Mg4Pd in Ccce / PBE / mean density of states in a window of roughly ±0.2 eV centred on E_F: 0.415 states/eV per atom
HfNbSe2Te2 in P3m1 / rev-vdW-DF2 / mean density of states in a window of roughly ±0.2 eV centred on E_F: 0.627 states/eV per atom
Ag in Fm-3m, at 4 GPa / TPSS / mean density of states in a window of roughly ±0.2 eV centred on E_F: 0.259 states/eV per atom / average band velocity magnitude at E_F: 14.34 10⁵ m/s
Mg2CdPb in F-43m / PBEsol / mean density of states in a window of roughly ±0.2 eV centred on E_F: 0.398 states/eV per atom
CoGeNiSi in Pmc21, uniaxial strain ε = +3% along [100] / LDA / mean density of states in a window of roughly ±0.2 eV centred on E_F: 0.331 states/eV per atom
D03 Fe3Ga / r2SCAN / mean density of states in a window of roughly ±0.2 eV centred on E_F: 0.921 states/eV per atom / average band velocity magnitude at E_F: 3.006 10⁵ m/s / spin polarization near E_F: -62.78 % / maximum spin magnetic moment on a single atom: 2.515 μB; vs observed: ordered moment 1.5 μB (for Fe, 298 K, site A)
CGeSi2 in P-4m2, uniaxial strain ε = -0.8% along [110] / PBEsol / mean density of states in a window of roughly ±0.2 eV centred on E_F: 0.223 states/eV per atom / average band velocity magnitude at E_F: 5.337 10⁵ m/s
CoS6Sr2W in Fm-3m, at 8 GPa / PBE (remark: doubtful) / mean density of states in a window of roughly ±0.2 eV centred on E_F: 0.342 states/eV per atom / spin polarization near E_F: 30.91 %
NbO2SrTe in P4/mmm / rSCAN / mean density of states in a window of roughly ±0.2 eV centred on E_F: 0.389 states/eV per atom
GePt2 in P63/mmc, at 6 GPa / revTPSS / mean density of states in a window of roughly ±0.2 eV centred on E_F: 0.577 states/eV per atom
BrNTi2 in P-6m2 / PBE / mean density of states in a window of roughly ±0.2 eV centred on E_F: 0.654 states/eV per atom / average band velocity magnitude at E_F: 2.830 10⁵ m/s / Voigt–Reuss–Hill shear modulus: 77.23 GPa / Young's modulus E in the Hill approximation: 191.8 GPa / elastic constant C11: 269.1 GPa / elastic constant C12: 71.77 GPa
MoReTe4, sheet / r2SCAN+rVV10 / mean density of states in a window of roughly ±0.2 eV centred on E_F: 0.331 states/eV per atom
C3Si2Sn3 in Amm2, with the lattice vectors of Ge3Si2C3 / PBE / mean density of states in a window of roughly ±0.2 eV centred on E_F: 0.359 states/eV per atom
Be3Mg in P-6m2 / LDA+SOC / mean density of states in a window of roughly ±0.2 eV centred on E_F: 0.138 states/eV per atom
MnFe2Pt in Pmm2, +3% biaxial strain in the (100) plane / PBE / mean density of states in a window of roughly ±0.2 eV centred on E_F: 0.728 states/eV per atom / spin polarization near E_F: -23.57 % / maximum spin magnetic moment on a single atom: 3.399 μB
DySnPBr in R3m / r2SCAN+rVV10 (remark: doubtful) / mean density of states in a window of roughly ±0.2 eV centred on E_F: 0.930 states/eV per atom / spin polarization near E_F: -60.08 %